Calculated properties

We ran PBEsol on HfO4Sn (space group P2_1/m) and found that its mean distance from the Sn site to its 5 nearest neighbours is 2.013 Å.
When MgO6RuSn2 (space group C2/m) is calculated with PBEsol, the mean distance from the Sn site to its 5 nearest neighbours is 2.196 Å.